Computed values

According to r2SCAN+rVV10, rhombohedral Li3Pt2F (R-3m, #166) has a volumetric mass density of 10.25 g/cm^3, an E_compound − E_competing phases of 33 meV/atom, a cohesive energy of 4.43 eV per atom and a D(EF) of 0.19 per eV per atom.